Simulation summary

formula & symmetry & system & theory & remark & result \\
\hline
InAl5Sb6 & C222 & neutral Al interstitial, 24-atom cell, from the pure elements & TPSS & doubtful: it includes the strain energy of another functional's geometry & formation energy 2.41 eV \\
(1 0 0) S4SeZn5 surface & Imm2, no. 44 & 3.8 Å film & r2SCAN & - & theoretical bandgap 3.27 eV \\
(11-20) Ge2SiSn surface & R3m, no. 160 & 8.2 Å film, hydrogen-capped & r2SCAN & - & ionization potential (IP) 4.68 eV \\
PtS2Se2Sn & C2/m, no. 12 & - & r2SCAN+rVV10+SOC & doubtful: it includes the strain energy of another functional's geometry & formation energy from the elements -0.47 eV per atom \\
K4BrCl3 & Pm-3m & - & r2SCAN & - & average high-frequency dielectric constant 2.296; directionally averaged long-wavelength refractive index 1.515; ne − no 0.000 \\
orthorhombic nickel monosilicide & Pnma, no. 62 & As at the Si position, 1 in 16 & PBE & - & substitution energy E_sub 0.74 eV \\
TiMoTe4 & P-6m2 & V substituting for Mo, 1 in 4 & rev-vdW-DF2 & - & density of states N(E) averaged over approximately EF ± 0.4 eV 0.594 states/eV per atom \\
thortveitite (scandium disilicate) & - & (1 1 0) surface, 15.2 Å film & rigid-ion Morse (force field) & - & surface energy 1.17 J m-2 \\
K2AgAuO4 & P-1 & - & PBEsol & - & polycrystalline shear modulus in the Voigt-Reuss-Hill approximation 25.32 GPa; polycrystalline Young's modulus (Hill) 66.68 GPa; highest zone-center phonon frequency of the computed cell 571.6 cm⁻¹; VRH Poisson's ratio 0.317; polycrystalline P-wave velocity 3.976 km s⁻¹; transverse wave speed cT in a polycrystalline solid 2.058 km s⁻¹ \\
(11-20) rhombohedral bismuth surface & R-3m, no. 166 & 6.9 Å film & PBE & - & ionization potential (IP) 4.45 eV \\
thorium oxysulfide & P4/nmm, no. 129 & - & PBEsol & doubtful & static dielectric constant ε0 24.7 \\
(1 0 0) Cl4MgNa2 surface & Pbam, no. 55 & 13.7 Å film & PBEsol & - & average distance from each atom to its closest neighbor 2.550 Å; z_max − z_min of the slab's atomic positions 13.31 Å; shortest interatomic distance 2.380 Å \\
CrV & Pm-3m, no. 221 & - & MACE-MPA-0 (machine-learned potential) & - & enthalpy of mixing ΔH_mix with respect to pure Im-3m vanadium and Im-3m chromium -79.81 meV per atom \\
LiCuBi2O6 & R32 & - & MACE-MPA-0 (machine-learned potential) & - & transverse wave speed cT in a polycrystalline solid 2.140 km s⁻¹; θD from the mean sound velocity 300.8 K \\
Ga4Se3Te & P3m1, no. 156 & As at the Se position (site 2 of 3), 16.7% As & PBE+D3(BJ) & doubtful & total spin magnetic moment of the cell 0.110 μ_B; highest spin magnetic moment among all atomic sites 0.047 μ_B \\
(1 0 0) Co2NiSi6 surface & I4/mmm, no. 139 & 7.5 Å film & r2SCAN & - & density of states N(E) averaged over approximately EF ± 0.2 eV 0.505 states/eV per atom \\